DFT results

r2SCAN+rVV10 run on PrTe₂Se (Cmcm) finished: average QTAIM charge of Pr = 1.81 e, average QTAIM charge of Te = -0.27 e, average QTAIM charge of Se = -1.28 e